Computed values

Si(111), with one H on each top Si atom, reaction Si-H* + ZrCl4 → Si-ZrCl3* + HCl (ligand exchange on a hydrogen-ended surface), 1.15 nm² cell by HSE06-D3(BJ)//r2SCAN+rVV10 with a ωB97M-V cluster correction (remark: not checked against measurements) → E(pre-reaction complex) − E(surface) − E(gas-phase reactant) -0.54 eV, ΔE from infinitely separated reactants to infinitely separated products 1.27 eV, reaction energy from isolated reactants to adsorbed products (before desorption) 1.11 eV, energy of desorption of the volatile reaction product 0.16 eV
unpassivated InP(110) surface, etch step NF3(g) → F (on 1 In) + NF2 (on 1 P) (NF3 breaking its N-F bond), 1.47 nm² slab cell by ωB97M-V//r2SCAN+rVV10 (remark: not checked against measurements) → E_ads of the reactant prior to reaction (more negative = stronger binding) -0.27 eV, E(product) − E(separated reactants) -2.20 eV